Computed values

- Ni16P6Ru4Ti3 (R3m, no. 160): r²SCAN, from the Fermi surface ⟨ω_p⟩ 0.92 eV